Computed values

| Formula | Case | Theory | Remark | Result |
|---|---|---|---|---|
| hexafluorobutadiene adsorbed on bare Mo(110) | undissociated, 0.89 molecules/nm² | r²SCAN+rVV10 | at best metastable, as a reacted form is lower in r2SCAN+rVV10 | net atoms-in-molecules (Bader) charge on the adsorbate -1.82 e; work function change upon adsorption 0.38 eV |
| Ti(N(CH3)2)2Cl2 adsorbed on Si-terminated C54-TiSi2(111) precovered with 17.6 Si per nm² | 1.36 nm² cell | rev-vdW-DF2 | the surface itself rearranges; the layer rearranges into a lower form than its reference; the layer has a lower arrangement that the search missed; the search may have missed a lower arrangement of the layer | net QTAIM charge on the adsorbate -0.07 e; adsorption-induced work function change 0.07 eV; highest-frequency harmonic mode of the adsorbate 3016 cm-1 |
| Rh(111) with adsorbed CH₂CH₂OH | - | rev-vdW-DF2 | - | net QTAIM charge on the adsorbate -0.09 e; work function change upon adsorption at one adsorbate per 1.01 nm² -0.81 eV; highest-frequency harmonic mode of the adsorbate 3581 cm-1 |
| CH2C(C)C(C)CH2 adsorbed on Ru(0001) precovered with 3.9 O per nm² | 1.02 nm² cell | rev-vdW-DF2 | the layer rearranges into a higher form than its reference, and a lower one may exist | net QTAIM charge on the adsorbate -0.96 e; adsorption-induced work function change -0.48 eV; highest-frequency harmonic mode of the adsorbate 3136 cm-1 |
| EtOH adsorbed on a free sheet of graphene | undissociated, 0.77 molecules/nm² | r²SCAN+rVV10 | - | net atoms-in-molecules (Bader) charge on the adsorbate -0.01 e; work function change upon adsorption 0.24 eV |
| (CH₃)₃CN(ads) on Si-terminated t-MoSi₂(112) (N precoverage = 7.3 nm⁻²) | 1.24 nm² of surface per periodic cell | rev-vdW-DF2 | the surface itself rearranges; an adsorbed state may be short-lived; the layer has a lower arrangement that the search missed; may include a further rebuilding of the surface | net QTAIM charge on the adsorbate -1.38 e; adsorption-induced work function change -0.49 eV; highest-frequency harmonic mode of the adsorbate 3018 cm-1 |
| SiClCH₃* on Si-terminated CoSi₂(111) | - | rev-vdW-DF2 | - | net QTAIM charge on the adsorbate 0.15 e; work function change upon adsorption at one adsorbate per 1.12 nm² -0.24 eV; highest-frequency harmonic mode of the adsorbate 3034 cm-1 |
| SiH₃SiH₂ on the Ni/Si-terminated (111) facet of NiSi after preadsorption of 1.9 Cp rings per nm² | 1.54 nm² of surface per periodic cell | rev-vdW-DF2 | - | net QTAIM charge on the adsorbate -0.10 e; adsorption-induced work function change 0.29 eV; highest-frequency harmonic mode of the adsorbate 2143 cm-1 |